{"compound": "SnPb₃ intermetallic", "space_group": "Cm", "method": "LDA", "volume per atom [A^3/atom]": 36.1}
{"compound": "Co4GeSi3", "space_group": "R3", "system": "Pt substituting for Co (next to 6 Co, 1 Ge and 6 Si), 1 in 16", "method": "PBE", "substitutional energy [eV]": 0.48}
{"compound": "SnPb₃O₄ (tin lead oxide)", "space_group": "I4mm", "method": "PBE0@PBE", "calculated energy gap [eV]": 2.26}
{"compound": "In2Al3P4As", "space_group": "Cm", "method": "PBEsol", "lattice constant a [angstrom]": 6.938, "cell length b [angstrom]": 20.02, "lattice constant c [angstrom]": 4.009}
{"compound": "Ge2BiSbTeSe4", "space_group": "Cm", "method": "PBEsol", "remark": "doubtful: the cell and its end members may not have kept one structure", "enthalpy of mixing ΔH_mix from the Cm end members Ge₂BiSbTe₅ and Ge₂BiSbSe₅ [meV per atom]": 10.83}
{"compound": "IrPt intermetallic", "space_group": "R3̄m", "system": "neutral Pt on the Ir site, 32-site supercell, μ_Ir at the Ir-rich limit", "method": "r2SCAN", "remark": "doubtful", "defect formation energy [eV]": -0.30}
{"compound": "Sn₃GeS₄Se₄", "space_group": "P3̄m1", "system": "neutral Sn-site vacancy (next to 3 S and 3 Se), 36-atom simulation cell", "method": "HSE06", "calculated widest band gap in the vicinity of the Fermi level [eV]": 0.947, "calculated energy gap between occupied and unoccupied states [eV]": 0.947}
{"compound": "rutile TiO2", "space_group": "P42/mnm", "method": "LDA", "calculated minimum direct energy gap [eV]": 1.773, "lab value": "smallest direct gap 3.2 eV (rutile)"}